Simulation summary

r2SCAN gives Hf2TiSnB4 (space group P-6m2) a ρ_calc of 9.64 g cm⁻³, an energy above the lowest-energy combination of other phases of 38 meV/atom, an atomization energy per atom of 6.56 eV/atom and a density of states at the Fermi level of 0.16 per eV per atom.

r2SCAN+rVV10 predicts that ordered MoTe1.25Se0.75 (space group Pm, no. 6) has a ρ_calc of 7.16 g cm⁻³, an atomization energy per atom of 4.17 eV/atom and a density of states at the Fermi level of 0.216 per eV per atom.

vdW-DF3-opt2 predicts that TaS3 (space group P2_1/m, no. 11) has a ρ_calc of 6.42 g cm⁻³, an energy above the lowest-energy combination of other phases of 33 meV/atom and a density of states at the Fermi level of 0.24 per eV per atom. As measured, TaS3 (phase not stated) has a density of 5.959 g/cm³ (x-ray).

r2SCAN+rVV10 predicts that BiIrS (space group P213) has a ρ_calc of 12.28 g cm⁻³, an energy above the lowest-energy combination of other phases of -41 meV/atom and an atomization energy per atom of 4.73 eV/atom. In the lab, BiIrS (P213) shows a density of 12.41 g/cm³ (pyrite type, 298 K, ordered, X-ray density).